Computed values

Crystal	Symmetry	Functional	Remark	Result
tetragonal Cs2RbNbTe4	I-42m	r2SCAN+rVV10 shifted to the HSE06 gap	-	computed absorption onset relative to the band gap 0.02 eV; direct absorption onset at α = 10 μm⁻¹ 2.30 eV; direct absorption coefficient at 589 nm 6.2 per μm; ideal solar cell efficiency for a 0.5 μm thick absorber with direct absorption only 25.0 %
tetragonal RbLiOsO4	I-4	r2SCAN shifted to the HSE06 gap	-	computed absorption onset relative to the band gap 0.12 eV; direct absorption onset at α = 10 μm⁻¹ 2.59 eV; direct absorption coefficient at 589 nm 0.00 per μm; ideal solar cell efficiency for a 0.5 μm thick absorber with direct absorption only 6.8 %
monoclinic AlTaS4	P2/m	r2SCAN+rVV10 shifted to the HSE06 gap	-	computed absorption onset relative to the band gap 0.16 eV; direct absorption onset at α = 10 μm⁻¹ 1.07 eV; direct absorption coefficient at 589 nm 9.6 per μm; ideal solar cell efficiency for a 0.5 μm thick absorber with direct absorption only 16.8 %
orthorhombic LiCa3P2H	Pnma	r2SCAN shifted to the HSE06 gap	-	computed absorption onset relative to the band gap 0.27 eV; direct absorption onset at α = 10 μm⁻¹ 2.94 eV; direct absorption coefficient at 589 nm 0.00 per μm; ideal solar cell efficiency for a 0.5 μm thick absorber with direct absorption only 9.5 %
tetragonal FrLiPo	P4/nmm	r2SCAN shifted to the HSE06 gap with spin–orbit coupling	-	computed absorption onset relative to the band gap 0.26 eV; direct absorption onset at α = 10 μm⁻¹ 2.60 eV; direct absorption coefficient at 589 nm 5.7 per μm; ideal solar cell efficiency for a 0.5 μm thick absorber with direct absorption only 25.3 %
monoclinic PbGa2UBr8	P2/m	r2SCAN+U shifted to the HSE06 gap	-	computed absorption onset relative to the band gap 0.14 eV; direct absorption onset at α = 10 μm⁻¹ 4.26 eV; direct absorption coefficient at 589 nm 0.00 per μm; ideal solar cell efficiency for a 0.5 μm thick absorber with direct absorption only 17.0 %
triclinic NiS6Br2	P-1	r2SCAN+rVV10 shifted to the HSE06 gap	-	computed absorption onset relative to the band gap 0.16 eV; direct absorption onset at α = 10 μm⁻¹ 3.23 eV; direct absorption coefficient at 589 nm 0.00 per μm; ideal solar cell efficiency for a 0.5 μm thick absorber with direct absorption only 13.4 %
Ra3CaSn2O6	P-3m1	r2SCAN shifted to the HSE06 gap	-	computed absorption onset relative to the band gap 0.30 eV; direct absorption onset at α = 10 μm⁻¹ 2.90 eV; direct absorption coefficient at 589 nm 0.00 per μm; ideal solar cell efficiency for a 0.5 μm thick absorber with direct absorption only 6.0 %
orthorhombic Rb8Bi2Se	Immm	r2SCAN shifted to the HSE06 gap with spin–orbit coupling	-	computed absorption onset relative to the band gap 0.27 eV; direct absorption onset at α = 10 μm⁻¹ 1.71 eV; direct absorption coefficient at 589 nm 23 per μm; ideal solar cell efficiency for a 0.5 μm thick absorber with direct absorption only 3.8 %
monoclinic Tl3I2Cl	C2/c	r2SCAN shifted to the HSE06 gap with spin–orbit coupling	-	computed absorption onset relative to the band gap 0.04 eV; direct absorption onset at α = 10 μm⁻¹ 3.01 eV; direct absorption coefficient at 589 nm 0.00 per μm; ideal solar cell efficiency for a 0.5 μm thick absorber with direct absorption only 13.4 %
hexagonal Nd4FeOS6	P6_3mc	r2SCAN shifted to the HSE06 gap	4f levels left out	computed absorption onset relative to the band gap 0.10 eV; direct absorption onset at α = 10 μm⁻¹ 2.74 eV; direct absorption coefficient at 589 nm 0.00 per μm; ideal solar cell efficiency for a 0.5 μm thick absorber with direct absorption only 6.5 %
monoclinic Ag2SiF7	C2/c	r2SCAN+rVV10 shifted to the HSE06 gap	-	computed absorption onset relative to the band gap 0.00 eV; direct absorption onset at α = 10 μm⁻¹ 1.39 eV; ideal solar cell efficiency for a 0.5 μm thick absorber with direct absorption only 33.6 %
Na2AgUS4	P2/m	r2SCAN shifted to the HSE06 gap	-	computed absorption onset relative to the band gap 0.10 eV; direct absorption onset at α = 10 μm⁻¹ 2.13 eV; direct absorption coefficient at 589 nm 8.3 per μm; ideal solar cell efficiency for a 0.5 μm thick absorber with direct absorption only 28.7 %
monoclinic Ba2FeTeO6	C2/m	r2SCAN+U shifted to the HSE06 gap	-	computed absorption onset relative to the band gap 0.45 eV; direct absorption onset at α = 10 μm⁻¹ 4.67 eV; direct absorption coefficient at 589 nm 0.00 per μm; ideal solar cell efficiency for a 0.5 μm thick absorber with direct absorption only 5.6 %
trigonal Ba3PuRe2N8	P-3m1	r2SCAN shifted to the HSE06 gap	-	computed absorption onset relative to the band gap 0.10 eV; direct absorption onset at α = 10 μm⁻¹ 2.83 eV; direct absorption coefficient at 589 nm 0.13 per μm; ideal solar cell efficiency for a 0.5 μm thick absorber with direct absorption only 18.1 %
triclinic TlBaFe2Br8	P1	r2SCAN+U+rVV10 shifted to the HSE06 gap	-	computed absorption onset relative to the band gap 0.04 eV; direct absorption onset at α = 10 μm⁻¹ 3.15 eV; direct absorption coefficient at 589 nm 0.71 per μm; ideal solar cell efficiency for a 0.5 μm thick absorber with direct absorption only 20.0 %
hexagonal EuSnSi3O9	P-6c2	r2SCAN shifted to the HSE06 gap	-	computed absorption onset relative to the band gap 0.09 eV; direct absorption onset at α = 10 μm⁻¹ 5.41 eV; direct absorption coefficient at 589 nm 0.00 per μm; ideal solar cell efficiency for a 0.5 μm thick absorber with direct absorption only 14.2 %
orthorhombic LaRhS3	Pnma	r2SCAN shifted to the HSE06 gap	-	computed absorption onset relative to the band gap 0.34 eV; direct absorption onset at α = 10 μm⁻¹ 1.82 eV; direct absorption coefficient at 589 nm 35 per μm; ideal solar cell efficiency for a 0.5 μm thick absorber with direct absorption only 25.1 %
monoclinic Rb2YPuTe4	P2/m	r2SCAN+rVV10 shifted to the HSE06 gap	-	computed absorption onset relative to the band gap 0.54 eV; direct absorption onset at α = 10 μm⁻¹ 3.15 eV; direct absorption coefficient at 589 nm 0.41 per μm; ideal solar cell efficiency for a 0.5 μm thick absorber with direct absorption only 13.0 %
rhombohedral Tl3Tm3NpS8	R-3m	r2SCAN+rVV10 shifted to the HSE06 gap	4f levels left out	computed absorption onset relative to the band gap 0.61 eV; direct absorption onset at α = 10 μm⁻¹ 3.49 eV; direct absorption coefficient at 589 nm 0.013 per μm; ideal solar cell efficiency for a 0.5 μm thick absorber with direct absorption only 7.8 %
hexagonal Li2Ca2BiSb	P-6m2	r2SCAN shifted to the HSE06 gap with spin–orbit coupling	-	computed absorption onset relative to the band gap 0.86 eV; direct absorption onset at α = 10 μm⁻¹ 2.14 eV; direct absorption coefficient at 589 nm 9.3 per μm; ideal solar cell efficiency for a 0.5 μm thick absorber with direct absorption only 6.7 %
triclinic NiFe2V3(PO4)6	P1	r2SCAN+U shifted to the HSE06 gap	-	computed absorption onset relative to the band gap 0.03 eV; direct absorption onset at α = 10 μm⁻¹ 2.75 eV; direct absorption coefficient at 589 nm 0.76 per μm; ideal solar cell efficiency for a 0.5 μm thick absorber with direct absorption only 18.5 %
Cs2Ag2USe4	C2/m	r2SCAN+rVV10 shifted to the HSE06 gap	-	computed absorption onset relative to the band gap 0.48 eV; direct absorption onset at α = 10 μm⁻¹ 2.76 eV; direct absorption coefficient at 589 nm 0.097 per μm; ideal solar cell efficiency for a 0.5 μm thick absorber with direct absorption only 11.1 %
K2UO2Se2	C2/m	r2SCAN shifted to the HSE06 gap	-	computed absorption onset relative to the band gap 0.08 eV; direct absorption onset at α = 10 μm⁻¹ 2.40 eV; direct absorption coefficient at 589 nm 0.00 per μm; ideal solar cell efficiency for a 0.5 μm thick absorber with direct absorption only 15.4 %